Computed values

We ran HSE06 on a (1 0 0) slab of tetragonal AgSrTeF in P4/nmm (8.6 Å thick layer) and found that its computed lowest direct band-gap energy E_dir is 1.510 eV.
When Mo incorporated on the In sublattice (Mo_{In}) (6-fold site) in trigonal In3Pt2 in P-3m1 (1-in-18 replacement) is calculated with PBEsol, the ΔE_sub is 2.6 eV.